Calculated properties

At the harmonic transition-state theory on RPBE//rev-vdW-DF2 level, the surface reaction BH$_{2}$F_ads → BH$_{2}$_ads + F_ads on single-crystal Ru(0001) shows a base-10 logarithm of the per-site reverse rate constant in s⁻¹ at 300 °C and unit coverages of 9.5 and a log10 of the reactive uptake coefficient per gas-surface collision at T = 300 °C of -2.3.
According to harmonic transition-state theory on rev-vdW-DF2, the reaction cyclo[CH(SiH3)CHCHCHCH]* → cyclo[CH(SiH2)CHCHCHCH]* + H* on Si-terminated tetragonal MoSi2(112) (remark: this method missed its lab check on barriers; the surface itself rearranges) has a base-10 logarithm of the per-site reverse rate constant in s⁻¹ at 300 °C and unit coverages of -3.3.
According to harmonic transition-state theory on optB88-vdW//rev-vdW-DF2, the surface reaction MoF$_{6}$_ads → MoF$_{5}$_ads + F_ads on single-crystal Mo(321) (remark: the same calculation in rev-vdW-DF2 missed its lab check on barriers; it probably has a faster way to split; no saddle, as the path falls straight to the products; a reactant or product has no intact minimum; further bonds break past the saddle) has a base-10 logarithm of the per-site reverse rate constant in s⁻¹ at 300 °C and unit coverages of -8.0.
At the harmonic transition-state theory on r2SCAN+rVV10//rev-vdW-DF2 level, the reaction Rh(EtCp)(chd)* → Rh(cyclo[CH2CHCHCHCHCH])(EtCp)* + H* on Rh(211) (chd: 1,3-cyclohexadiene) (remark: the same calculation in rev-vdW-DF2 missed its lab check on barriers; a bond is so stretched that an adsorbate may be little more than its pieces; the slab's lower magnetic state isn't used; further bonds break past the saddle) shows a base-10 logarithm of the per-site reverse rate constant in s⁻¹ at 300 °C and unit coverages of -7.0.